{"compound": "In3 Pd2", "space_group": "P-3m1", "system": "-2.4% biaxial strain in the (0001) plane", "method": "optB86b-vdW", "electronic density of states near the Fermi level (within about 0.2 eV) [states/eV per atom]": 0.283}
{"compound": "Pb1 Sn1", "space_group": "R-3m", "method": "PBEsol+SOC", "electronic density of states near the Fermi level (within about 0.2 eV) [states/eV per atom]": 0.155}
{"compound": "Au1 Ca4 Zn1", "space_group": "P4/mmm", "method": "MS2", "electronic density of states near the Fermi level (within about 0.2 eV) [states/eV per atom]": 0.860}
{"compound": "CaAuAs", "space_group": "P-6m2", "system": "+4.5% uniaxial strain along [1-100]", "method": "MN12-SX", "electronic density of states near the Fermi level (within about 0.2 eV) [states/eV per atom]": 0.145}
{"compound": "Ge1 Ni1 Pd1 Si1", "space_group": "Pmc21", "method": "HSE06 hybrid DFT", "electronic density of states near the Fermi level (within about 0.2 eV) [states/eV per atom]": 0.195}
{"compound": "Ca2 Cu1 Pt3", "space_group": "R-3m", "method": "DFT (PBEsol)", "electronic density of states near the Fermi level (within about 0.2 eV) [states/eV per atom]": 0.574, "Voigt–Reuss–Hill shear modulus [GPa]": 58.37, "modulus of elasticity (Hill average) [GPa]": 152.7, "C11 [GPa]": 239.3, "C12 [GPa]": 100.9, "C13 [GPa]": 76.85}
{"compound": "Ir1 Na2 Ni1", "space_group": "R3m", "method": "r2SCAN+rVV10", "electronic density of states near the Fermi level (within about 0.2 eV) [states/eV per atom]": 0.637, "Fermi velocity averaged over the Fermi surface [10⁵ m/s]": 2.108, "near-EF spin polarization [%]": -67.29, "maximum local spin moment [Bohr magnetons]": 0.782}
{"compound": "As2 Hf1 Sn2 Zr1", "space_group": "P4mm", "method": "LAK", "electronic density of states near the Fermi level (within about 0.2 eV) [states/eV per atom]": 0.428}
{"compound": "WRuAl", "space_group": "P3112", "system": "on the lattice of WCuAl", "method": "HSE06 hybrid DFT", "electronic density of states near the Fermi level (within about 0.2 eV) [states/eV per atom]": 0.491}
{"compound": "gamma′-Pt3Al", "system": "-0.75% uniaxial strain along [111]", "method": "DFT (PBEsol)", "electronic density of states near the Fermi level (within about 0.2 eV) [states/eV per atom]": 0.651, "Fermi velocity averaged over the Fermi surface [10⁵ m/s]": 3.878, "elastic strain energy [meV/atom]": 0.859, "uniaxial stress (tension positive) [GPa]": -2.553}
{"compound": "Ir5ZnAl4", "space_group": "P4/mmm", "method": "BEEF-vdW", "electronic density of states near the Fermi level (within about 0.2 eV) [states/eV per atom]": 0.136}
{"compound": "As2 Si1 V3 Zr3", "space_group": "P-62m", "method": "DFT (PBEsol)", "electronic density of states near the Fermi level (within about 0.2 eV) [states/eV per atom]": 0.766, "near-EF spin polarization [%]": 41.76, "Voigt–Reuss–Hill shear modulus [GPa]": 90.50, "modulus of elasticity (Hill average) [GPa]": 229.5, "C11 [GPa]": 268.6, "C12 [GPa]": 108.0}
{"compound": "Al1 Pd2 Y1", "space_group": "P4/mmm", "system": "on the lattice of MgYPd2", "method": "HSE06 hybrid DFT", "electronic density of states near the Fermi level (within about 0.2 eV) [states/eV per atom]": 0.369, "Fermi velocity averaged over the Fermi surface [10⁵ m/s]": 7.907}
{"compound": "Si5C3", "space_group": "Amm2", "system": "at 12 GPa", "method": "GFN1-xTB (tight binding)", "electronic density of states near the Fermi level (within about 0.2 eV) [states/eV per atom]": 0.219}
{"compound": "Hf2 Pd1 Pt1", "space_group": "P4/mmm", "method": "TM", "electronic density of states near the Fermi level (within about 0.2 eV) [states/eV per atom]": 0.882, "Fermi velocity averaged over the Fermi surface [10⁵ m/s]": 5.370}
{"compound": "B1 Si2 Ti6", "space_group": "P-62m", "method": "r2SCAN meta-GGA", "electronic density of states near the Fermi level (within about 0.2 eV) [states/eV per atom]": 0.616}